DFT results

According to PBE+D3, an ultrathin sheet of ordered In₀.₅Ga₀.₅Se (2L, θ = 180°, Se atop Se) has a calculated Eg (direct) of 1.166 eV.
According to PET-MAD-S 1.6 (machine-learned potential), tetragonal ZnSnSbAs [P-4] (2/2 SL) has a mean atomic volume of 28.2 Å3/atom.
At the HSE06@PBE level, tetragonal In₂AlGaP₄ [P-4m2] (1/1 SL) shows a calculated VBM–CBM gap of 2.18 eV. In experiments on Al0.25Ga0.25In0.5P (alloy, F-43m), the band gap is 2.25 eV (disordered alloy, at direct-indirect crossover composition).
According to r²SCAN, orthorhombic CsSnClBr₂ [Pmmm] (remark: doubtful) has a conduction-band effective mass of 0.98 m0.